Calculated properties

Within B2GP-PLYP-D3(BJ)//ωB97X-D3(BJ), the gas-phase dissociative ionization e⁻ + YH(NHMe)2 → YH(NHMe) + NHMe⁺ (rearranged) + 2 e⁻ (remark: not checked against measurements) is found to have a minimum energy thermochemically required for the reaction at 0 K of 9.87 eV.